Formula  Symmetry  System  Functional  Remark  Result  lab value
ZnAgIrLa2  P-1  neutral Ag-on-Ir antisite defect (Ag_{Ir}), 30-atom cell, from the pure elements  PBEsol  -  formation energy 1.0 eV  -
ZnHgC4N4Se4  I-4  substitutional Si on the C site (Si_{C}), 1 in 8  r²SCAN-L  -  calculated widest gap near the Fermi level 1.924 eV; calculated gap between filled and empty levels 1.924 eV  -
C11b PdTi2  -  -  HSE06  -  density of states within about 0.4 eV of the Fermi level 0.498 states/eV per atom  -
Rh3Ni3MnTa  Amm2  -  AM05  doubtful: it includes the strain energy of another functional's geometry  energy of mixing from TaMnRh6 and TaMnNi6 in the P4/mmm structure 11.64 meV/atom  -
L12 ZrAl3  Pm-3m  (111) surface, 9.4 Å film  TASK  -  work function 4.2 eV  ZrAl3 (phase not stated): work function 3.31 eV (1400 K, approximate)
Zn2Ir2LaB  P4/mmm  substitutional Y on the La site (Y_{La}), 1 in 4  PBEsol  -  density of states within about 0.4 eV of the Fermi level 0.299 states/eV per atom  -
Ga3Pd2RhMg3  P-62m  substitutional In on the Mg site (In_{Mg}), 1 in 9  r²SCAN+SOC  doubtful: it includes the strain energy of another functional's geometry  substitution energy 0.4 eV  -
IrCa4O6  R-3c  substitutional Nb on the Ir site (Nb_{Ir}), 1 in 4  B1WC  doubtful: the cells may be in different spin or electronic states, so their differences needn't come from the stated change  calculated widest gap near the Fermi level 2.219 eV  -
AgS2 (001)  Pa-3  12.2 Å film  r2SCAN  -  surface energy 0.3 J/m²  -
TaKN2 (110)  I-42d  4.1 Å film  HSE06  -  mean distance to the nearest neighbour 2.054 Å; distance between the film's outermost nuclei 2.744 Å; shortest distance between two atoms 1.777 Å  -
InPdTb  P-62m  -  HSE06  -  calculated band gap 0.0 eV  -
Zr6C2N  -  (101) film, about 10 Å thick ({301} on the underlying tetragonal axes), with Ge for the outermost C  PBEsol  -  density of states within about 0.2 eV of the Fermi level 0.926 states/eV per atom  -